Calculated properties

With DFT-HSE06, we obtain for moncheite (platinum ditelluride) (r2SCAN-optimized geometry) (remark: without dispersion, so weakly bound layers or chains may lie too far apart) a resistivity–mean free path product for transport along a, constant-λ approximation of 28.4 ×10⁻¹⁶ Ω m², a (ρ₀λ)_c, constant mean free path of 24.8 ×10⁻¹⁶ Ω m² and a ρλ product (constant mean free path, from the direction-averaged conductivity) of 27.1 ×10⁻¹⁶ Ω m².